DFT results

We ran PET-OMat-S (machine-learned potential) on rhombohedral HfZr4C2N3 (R-3m) and found that its lowest zone-centre optic mode frequency (negative when imaginary) is 84.74 cm⁻¹.